Computed values

crystal  theory  field required for an electron-initiated impact ionization coefficient of 10⁴/cm [MV/cm]
16 µm, 2×10¹⁵ cm⁻³ doped 2H-Al2GaInN4 drift layer  PBE bands corrected to HSE06 with PBE electron-phonon scattering, in an energy-diffusion equation  3.96